DFT results

## PtSn2S5Se in P3m1
MACE-MPA-0+D3(BJ) (machine-learned potential) results
enthalpy of formation: -0.50 eV/atom

## Ba2Al7Ge in P-4m2
AM05 results
enthalpy of formation: -0.26 eV/atom

## Ti2AlCu in P4/mmm
N12 results
enthalpy of formation: -0.21 eV/atom

## W2CoNi in Pmm2
r2SCAN results
enthalpy of formation: 0.14 eV/atom

## ScCuS2 in P3m1
r2SCAN+D3(BJ)-ATM results
enthalpy of formation: -1.58 eV/atom

## Cd4SeSPo2 in I-4
HSE06 results
enthalpy of formation: -0.57 eV/atom

## ScYPt2 in Amm2
r2SCAN results
enthalpy of formation: -1.30 eV/atom

## Ti3IrPdIn3 in P-6
r2SCAN+SOC results
enthalpy of formation: -0.54 eV/atom

## Mg2Ge2AsP3 in C2
LDA results
enthalpy of formation: -0.26 eV/atom

## Ag4Cu4Bi3Sb in P-43m
r2SCAN+rVV10 results
remark: doubtful: it includes the strain energy of another functional's geometry
enthalpy of formation: 0.13 eV/atom

## Zn6SeSTe4 in I222
PBEsol results
enthalpy of formation: -0.35 eV/atom

## Al2Ge in P6_3/mmc
SCAN+rVV10 results
enthalpy of formation: 0.19 eV/atom

## Cu3Ni2 in C2/m
HSE06 results
enthalpy of formation: 0.16 eV/atom

## cadmium metasilicate in R-3
r2SCAN results
enthalpy of formation: -2.24 eV/atom
observed: CdSiO3 (phase not stated): formation enthalpy = -2.465 eV/atom (298 K)

## InGa2BP4 in R3m
r2SCAN results
enthalpy of formation: -0.22 eV/atom

## BAl2As2Sb in Pm
MACE-MPA-0 (machine-learned potential) results
enthalpy of formation: -0.12 eV/atom

## LuRh3B2 in P6/mmm
PET-MAD-S 1.6 (machine-learned potential) results
enthalpy of formation: -0.78 eV/atom

## Hf2PdNi3Al2 in P-4m2
PET-OMat-S (machine-learned potential) results
enthalpy of formation: -0.66 eV/atom

## MoGeSi in Fdd2
PBEsol results
enthalpy of formation: -0.31 eV/atom

## Ta3HfC4 in Pmmm
WC results
enthalpy of formation: -0.84 eV/atom

## HfZrSbP in R3m
PBEsol results
enthalpy of formation: -1.11 eV/atom

## In4Al3GaO12 in P-1
r2SCAN+rVV10 results
enthalpy of formation: -2.45 eV/atom

## La3Ga in I4/mmm
PET-OMAD-S (machine-learned potential) results
enthalpy of formation: -0.38 eV/atom

## Cu2HgPbTe4 in I-42m
LDA results
enthalpy of formation: -0.08 eV/atom